Calculated properties

At the HSE06 + spin-orbit coupling level, holes in CuBS2 in P21 shows a 300 K Seebeck coefficient when doped to 1e+18 carriers per cubic centimeter of 691 μV/K, a 300 K Seebeck coefficient when doped to 1e+19 carriers per cubic centimeter of 493 μV/K, a 300 K Seebeck coefficient when doped to 1e+20 carriers per cubic centimeter of 298 μV/K and a 300 K Seebeck coefficient when doped to 1e+21 carriers per cubic centimeter of 125 μV/K.
At the DFT (r2SCAN) level, Mg3Cu2Zn2P4 in P-3m1 (remark: may be too low, without LO-TO splitting) shows a max. phonon frequency of 382 cm^-1.